First-principles data

At the hybrid DFT (HSE06) level, Au substituting for Hf in HfNi2Si2 (I4/mmm) (1 in 5) shows a density of states within about 0.4 eV of the Fermi level of 0.333 states/eV per atom.
According to DFT-PBEsol, a neutral Sn-on-Cu antisite (next to 1 Au, 2 Cu and 5 Sn) in AuCu6Sn5 (Pm) (24-atom cell) has a density of states within about 0.4 eV of the Fermi level of 0.339 states/eV per atom.
At the HSE12s level, a neutral Pt vacancy (site 3 of 7) in Pt11In5 (P2/m) (32-atom cell) shows a density of states within about 0.4 eV of the Fermi level of 0.311 states/eV per atom.
According to hybrid DFT (HSE06), YFrS₂ (R-3m) has a lattice constant a of 4.105 Å, a lattice constant c of 24.51 Å, a density of 5.237 g/cm³, a mean distance to the nearest neighbour of 2.970 Å and a mean distance from Y to its 6 nearest neighbours of 2.778 Å.
At the TASK level, neutral Mg_Cl (next to 2 Mg and 1 Mn) in a sheet of MnMg₂Cl₆ (27-atom cell) (remark: doubtful) shows an ionization potential of 4.23 eV.
According to rev-vdW-DF2, the Ga₂PdHf (100) surface (Pnma) (9.8 Å film) (remark: doubtful: it includes the strain energy of another functional's geometry) has a surface energy of 1.90 J/m².
At the DFT (r2SCAN) level, Ge₂Si₁₃C (Cm) shows a density of states within about 0.4 eV of the Fermi level of 0.043 states/eV per atom.
At the hybrid DFT (HSE06) level, neutral V_Ba in TaCoBaO₅ (C2/c) (32-atom cell) shows a mean outward shift of the defect site's first shell of neighbours of 0.056 Å and a largest shift of a host atom of 0.260 Å.
According to hybrid DFT (HSE06), a slab cut parallel to the (10-11) plane of Ga₂InAu₄ (about 11 Å thick (on the ordered crystal's own axes)) has a calculated band gap of 0.00 eV.
According to hybrid DFT (HSE06), Sb substituting for Ge in Ge2SnTe4 (P-1) (1 in 10) has a density of states within about 0.4 eV of the Fermi level of 0.321 states/eV per atom.
According to DFT (r2SCAN), Mn_Ti (6-fold site) in Fe₄Ti₃P₄ (Immm) (1 in 9) (remark: doubtful: the cells may be in different spin or electronic states, so their differences needn't come from the stated change) has a substitution energy of 1.62 eV.
According to DFT-PBEsol, Ti₃RhCu₂ (P4/mmm) has a density of states within about 0.4 eV of the Fermi level of 1.132 states/eV per atom, a spin polarisation near the Fermi level of 0.45 % and a largest spin moment on one atom of 0.455 μB.
At the vdW-DF level, the IrRuMnNb (110) surface (F-43m) (4.4 Å film) shows a work function of 4.12 eV.
According to MACE-MPA-0 (machine-learned potential), Na_Sr in Pt₉Ca₂Sr (R-3m) (1 in 4) has a substitution energy of 2.07 eV.
According to DFT (r2SCAN), neutral V_In (site 6 of 8) in In₈P₄As₃Sb (Cm) (32-atom cell) has a mean outward shift of the defect site's first shell of neighbours of -0.233 Å and a largest shift of a host atom of 0.390 Å.
According to DFT-PBEsol, Al₃Nb₅ (I4/mcm) has a density of states within about 0.4 eV of the Fermi level of 0.760 states/eV per atom.